rev-vdW-DF2 predicts that HfH(NH₂)F* dissociation into HfHF* and NH₂* on the Hf/N-terminated HfN(100) surface (remark: this method missed its lab check) has an activation energy from the adsorbed reactant of 1.21 eV. rev-vdW-DF2 gives the reaction Mo(N(CH3)2)4* → Mo(CH3NCH2)(N(CH3)2)3* + H* on Mo(321) precovered with 3.0 N(CH3)2 per nm² (supercell area of 1.67 nm²) (remark: this method missed its lab check on clean surfaces' barriers) an activation energy from the adsorbed reactant of 0.47 eV, an energy of the activated complex relative to the reactant in the gas phase of -1.55 eV and a difference in gas-referenced transition-state energy between the covered and clean surfaces (covered − clean) of 2.28 eV. RPBE//rev-vdW-DF2 gives SiF₂CH₃* dissociation to CH₃* and SiF₂* on the Si termination of ZrSi₂(021) (c < a < b setting) an activation energy from the adsorbed reactant of 1.68 eV. RPBE//rev-vdW-DF2 gives the decomposition of *(CH₃)₂NNH₂ to *N(CH₃)₂ and *NH₂ on PF₃-modified Rh(111) (PF₃ coverage 3.0 nm⁻²) (supercell area of 1.01 nm²) (remark: the layer rearranges into a higher form than its reference, and a lower one may exist) an activation energy from the adsorbed reactant of 0.81 eV and a difference in gas-referenced transition-state energy between the covered and clean surfaces (covered − clean) of 0.43 eV. rev-vdW-DF2 gives the surface reaction CH₃CH₂CH₃_ads → CH₃CHCH₃_ads + H_ads on Ti₅Si₃(0001), Si/Ti termination (remark: this method missed its lab check; the program warned about an electronic state) an activation energy from the adsorbed reactant of 0.33 eV and an energy of the activated complex relative to the reactant in the gas phase of -0.15 eV. r2SCAN+rVV10//rev-vdW-DF2 predicts that SiHI₂(ads) → SiHI(ads) + I(ads) on C54-TiSi₂(131) (Si/Ti termination, a < b < c) (remark: the same calculation in rev-vdW-DF2 missed its lab check) has an activation energy from the adsorbed reactant of 0.07 eV. r2SCAN+rVV10//rev-vdW-DF2 gives the reaction SiH2I2* → SiH2I* + I* on Si-terminated TaSi2(10-12) precovered with 7.9 CH3 per nm² (1.53 nm² cell) (remark: the same calculation in rev-vdW-DF2 missed its lab check on clean surfaces' barriers; the surface itself rearranges; an adsorbed state may be short-lived; it may split as it lands; the layer has a lower arrangement that the search missed; a lower path, on which other bonds change too, may exist; the barrier may be too low, as DFT didn't follow the whole path) an activation energy from the adsorbed reactant of 2.20 eV. optB88-vdW//rev-vdW-DF2 gives Al(CH₃)₂Cl* dissociating to Al(CH₃)₂* + Cl* on Al/Ni-terminated NiAl(110) at 1.2 iPr-dad/nm² (1.64 nm² cell, iPr-dad: 1,4-diisopropyl-1,4-diazabutadiene) (remark: the same calculation in rev-vdW-DF2 missed its lab check on clean surfaces' barriers; the saddle has no imaginary mode on a rigid slab) an activation energy from the adsorbed reactant of 0.20 eV and an energy of the activated complex relative to the reactant in the gas phase of -1.31 eV. rev-vdW-DF2 predicts that loss of CH₃CH(CH₂)CH₃ from cyclopentadienyl Al(CH₃CH(CH₂)CH₃)2(Cp)* to give Al(CH₃CH(CH₂)CH₃)(Cp)* and CH₃CH(CH₂)CH₃* on the Al termination of RuAl(100) (remark: this method missed its lab check; an adsorbate's ring lies on the surface, and has nearly left its metal) has an activation energy from the adsorbed reactant of 0.74 eV. rev-vdW-DF2 predicts that decomposition of adsorbed CCHCC(O)CH₂CH₂CC to adsorbed CCCH₂CH₂CO and adsorbed CCHC on the Ir(100) surface (remark: this method missed its lab check) has an activation energy from the adsorbed reactant of 1.04 eV. RPBE//rev-vdW-DF2 predicts that H elimination from adsorbed cyclo[C(CH₃)CH₂CH₂CH₂CH] to cyclo[C(CH₃)CH₂CH₂CHCH]* and H* on the D0₂₃-ZrAl₃(110) surface terminated by Al (remark: the reactant is unbound in this method, so this means little) has an activation energy from the adsorbed reactant of 1.13 eV. optB88-vdW//rev-vdW-DF2 gives the splitting of surface-bound Ta(CH₃OH)(CH₃O)₄(NH₂) into surface-bound Ta(CH₃O)₄(NH₂) and CH₃OH on the nitrogen-terminated (101̄1) face of the epsilon phase of TaN (remark: the same calculation in rev-vdW-DF2 missed its lab check) an activation energy from the adsorbed reactant of 0.31 eV. r2SCAN+rVV10//rev-vdW-DF2 gives the reaction Cu(dmap)* → Cu(CH3N(CH2)CH2CH(CH3)O)* + H* on Al/Cu-terminated θ-CuAl2(101) (dmap: 1-dimethylamino-2-propoxide) (remark: the same calculation in rev-vdW-DF2 missed its lab check) an activation energy from the adsorbed reactant of 1.93 eV. rev-vdW-DF2 predicts that H–I bond scission in adsorbed HI to give adatoms on oxygen-precovered Ru(0001) (11.8 O atoms/nm²) (supercell area of 1.02 nm²) (remark: this method missed its lab check on clean surfaces' barriers; the saddle is mainly another motion than the bond's breaking) has an activation energy from the adsorbed reactant of 0.23 eV and a reverse activation barrier from the separately adsorbed products of 1.00 eV. r2SCAN+rVV10//rev-vdW-DF2 predicts that the reaction Pt(PF3)* → Pt* + PF3* on Si-terminated PtSi(011) (axes b < a < c) precovered with 12.7 Pt per nm² (supercell area of 1.58 nm²) (remark: the same calculation in rev-vdW-DF2 missed its lab check on clean surfaces' barriers; the surface itself rearranges; the layer rearranges into a lower form than its reference; an adsorbed state may be short-lived; the layer has a lower arrangement that the search missed; the barrier may be far too high, as the path may not begin at the reactant's lowest pose; counts from the reactant's rearranged layer; the top may be too high, as its layer is in a higher form than the reactant's; the layer is metastable; only an estimate, as no saddle converged) has an activation energy from the adsorbed reactant of 0.42 eV. optB88-vdW//rev-vdW-DF2 gives the reaction Al(CH₃)₂I* → Al(CH₃)I* + CH₃* on Al/Cu-terminated η2-CuAl(001) (axes b < c < a) (remark: the same calculation in rev-vdW-DF2 missed its lab check) an activation energy from the adsorbed reactant of 0.17 eV and an energy of the activated complex relative to the reactant in the gas phase of -1.62 eV. rev-vdW-DF2 predicts that the reaction cyclo[CH(O)CH2CH2CHCHCH2CH2CH]* → cod* + O* on Pt(111) (cod: 1,5-cyclooctadiene) (remark: this method missed its lab check) has an activation energy from the adsorbed reactant of 0.99 eV. optB88-vdW//rev-vdW-DF2 gives SiH₃Cl* dissociation to SiH₃* + Cl* on the (111) face of Si-terminated CoSi₂ carrying 0.7 diisopropyl-diazabutadiene per nm² (1.49 nm² cell, iPr-dad: 1,4-diisopropyl-1,4-diazabutadiene) (remark: the same calculation in rev-vdW-DF2 missed its lab check on clean surfaces' barriers) an activation energy from the adsorbed reactant of 0.90 eV, a reverse activation barrier from the separately adsorbed products of 1.62 eV and an energy of the activated complex relative to the reactant in the gas phase of 0.41 eV. optB88-vdW//rev-vdW-DF2 gives the reaction IrCl(CO)3* → IrCl(CO)2* + CO* on Si-terminated IrSi(011) (axes b < a < c) precovered with 7.6 Si per nm² (1.57 nm² cell) (remark: the same calculation in rev-vdW-DF2 missed its lab check on clean surfaces' barriers; an adsorbed state may be short-lived; it may split as it lands; only an estimate, as no saddle converged) an activation energy from the adsorbed reactant of 0.58 eV. optB88-vdW//rev-vdW-DF2 predicts that CH₃N(C)CH₂CNC* → CH₃N(C)CHCNC* + H* on Co(0001) (remark: the same calculation in rev-vdW-DF2 missed its lab check) has an activation energy from the adsorbed reactant of 0.93 eV. RPBE//rev-vdW-DF2 predicts that the elementary step MoBr₄* → MoBr₃* + Br* on Mo₃Si(110) (Si termination) with N(CH₃)₂ pre-adsorbed at 3.7 per nm² (supercell area of 1.35 nm²) (remark: the layer rearranges into a higher form than its reference, and a lower one may exist; the search may have missed a lower arrangement of the layer; the reactant is unbound in this method, so this means little) has an activation energy from the adsorbed reactant of 0.28 eV. RPBE//rev-vdW-DF2 gives CH₃CNCH₃(ads) → CH₃CNCH₂(ads) + H(ads) on NiSi(010) (Ni/Si termination, b < a < c) an activation energy from the adsorbed reactant of 1.08 eV. optB88-vdW//rev-vdW-DF2 gives the cleavage of SiH₂I₂* into SiHI₂* and H* on the (100) face of Co/Si-terminated CoSi predosed with 1.3 iPr-amd per square nanometre (1.56 nm² cell, iPr-amd: N,N'-diisopropylacetamidinate) (remark: the same calculation in rev-vdW-DF2 missed its lab check on clean surfaces' barriers) an activation energy from the adsorbed reactant of 0.22 eV and an energy of the activated complex relative to the reactant in the gas phase of -1.87 eV.